Computed values

We ran r²SCAN+rVV10 on In2TeS5 (space group P1) and found that its highest phonon frequency is 380 cm-1, its highest longitudinal phonon frequency at gamma is 380 cm-1, its mean phonon frequency is 185 cm-1, its Debye temperature of the mean phonon frequency is 356 K, its widest phonon gap is 19 cm-1 and its zero point energy is 34.5 meV/atom.
When indium(III) selenide (In₂Se₃) (space group I4₁md, No. 109) is calculated with r²SCAN+rVV10, the highest phonon frequency is 255 cm-1, the highest longitudinal phonon frequency at gamma is 255 cm-1, the mean phonon frequency is 132 cm-1, the Debye temperature of the mean phonon frequency is 253 K, the widest phonon gap is 22 cm-1 and the zero point energy is 24.6 meV/atom.
When SrPS₄ (space group P1̄, No. 2) is calculated with r²SCAN+rVV10, the highest phonon frequency is 637 cm-1, the highest longitudinal phonon frequency at gamma is 637 cm-1, the mean phonon frequency is 244 cm-1, the Debye temperature of the mean phonon frequency is 468 K, the widest phonon gap is 98 cm-1 and the zero point energy is 45.3 meV/atom.
When CuMg6ZnO8 (space group P4/mmm) is calculated with r2SCAN (remark: has imaginary modes; may be too low, without LO-TO splitting), the highest phonon frequency is 638 cm-1.
We ran r2SCAN on Li3AlF6 (space group Pna21) and found that its highest phonon frequency is 737 cm-1, its highest longitudinal phonon frequency at gamma is 737 cm-1, its mean phonon frequency is 350 cm-1, its Debye temperature of the mean phonon frequency is 671 K, its widest phonon gap is 0 cm-1 and its zero point energy is 65.0 meV/atom.
When V₂Rb₃Br₉ (space group P6₃/mmc, No. 194) is calculated with r²SCAN+U+rVV10, the highest phonon frequency is 299 cm-1, the highest longitudinal phonon frequency at gamma is 299 cm-1, the mean phonon frequency is 109 cm-1, the Debye temperature of the mean phonon frequency is 208 K, the widest phonon gap is 60 cm-1 and the zero point energy is 20.2 meV/atom.
When AlAu (space group Pnma, No. 62) is calculated with r2SCAN, the highest phonon frequency is 329 cm-1, the mean phonon frequency is 163 cm-1, the Debye temperature of the mean phonon frequency is 314 K, the widest phonon gap is 69 cm-1, the zero point energy is 30.4 meV/atom and the isochoric specific heat at 298 K is 0.208 J/(g K).
When UCoTlS₃ (space group Cmcm, No. 63) is calculated with r2SCAN, the highest phonon frequency is 310 cm-1, the mean phonon frequency is 162 cm-1, the Debye temperature of the mean phonon frequency is 311 K, the widest phonon gap is 62 cm-1, the zero point energy is 30.1 meV/atom and the isochoric specific heat at 298 K is 0.234 J/(g K).
We ran r²SCAN+U on CrFeTeO₆ (space group P4₂nm, No. 102) and found that its highest phonon frequency is 778 cm-1, its mean phonon frequency is 412 cm-1, its Debye temperature of the mean phonon frequency is 791 K, its widest phonon gap is 41 cm-1, its zero point energy is 76.7 meV/atom and its isochoric specific heat at 298 K is 0.484 J/(g K).
We ran r²SCAN+rVV10 on GaAgTeSe (space group Cc, No. 9) and found that its highest phonon frequency is 255 cm-1, its highest longitudinal phonon frequency at gamma is 255 cm-1, its mean phonon frequency is 128 cm-1, its Debye temperature of the mean phonon frequency is 245 K, its widest phonon gap is 29 cm-1 and its zero point energy is 23.7 meV/atom.
We ran r²SCAN+rVV10 on Fe(C₃H₆O)₂(SCN)₂ (space group P1̄, No. 2) and found that its highest phonon frequency is 3174 cm-1, its mean phonon frequency is 1042 cm-1, its Debye temperature of the mean phonon frequency is 1999 K, its widest phonon gap is 854 cm-1, its zero point energy is 193.8 meV/atom and its isochoric specific heat at 298 K is 1.09 J/(g K).
We ran r2SCAN on AgRhS2 (space group P21/m) and found that its highest phonon frequency is 410 cm-1, its mean phonon frequency is 228 cm-1, its Debye temperature of the mean phonon frequency is 438 K, its widest phonon gap is 34 cm-1, its zero point energy is 42.5 meV/atom and its isochoric specific heat at 298 K is 0.321 J/(g K).